formula	system	theory	remark	C_Q(²H) [MHz]	quadrupolar asymmetry parameter ηQ
amorphous InGaZnO4 (cooled at 270 K/ps)	H atom (neighbours In at 1.88 Å (which has 4 O), In at 2.07 Å (3 O); nearest O at 2.62 and 2.68 Å) at an O vacancy holding one H (charge -1; as H on metal; the missing O was bonded to 2 In and 1 Zn; nearest metals In at 1.9 Å, In at 2.0 Å, In at 2.6 Å, Ga at 3.2 Å and Ga at 3.3 Å)	DFT-r2SCAN	such values missed their lab check, which had only other elements; a learned potential made the glass; metals trap two of the electrons, and in HSE06 such forms are almost never as stable as charge +1; includes a lasting rearrangement of the glass	0.052	0.22